Simulation summary

With HSE06, we obtain for a vacancy of Al next to a vacancy of O in rhombohedral LaAlO3 in R-3c (remark: a level of v_Al–v_O may be missing; shallow levels aren't counted) a lowest stable charge of -3 e.